Computed values

gaseous La(triaz)3 (triaz: 1,3-diisopropyltriazenido) was studied in PBE0-D3(BJ), where its min. d(La-N) (central atom–ligand) equals 2.496 Å, its longest La–N distance from central atom to ligand equals 2.524 Å, its intrinsic atomic orbital charge on the central La equals 1.12 e and its atoms-in-molecules (AIM) charge of the central La atom equals 2.19 e.

gaseous La(nacnac)3 (nacnac: N,N'-dimethyl-2,4-pentanediiminato) was studied in PBE0-D3(BJ), where its min. d(La-N) (central atom–ligand) equals 2.470 Å, its longest La–N distance from central atom to ligand equals 2.541 Å, its intrinsic atomic orbital charge on the central La equals 1.17 e and its atoms-in-molecules (AIM) charge of the central La atom equals 2.17 e.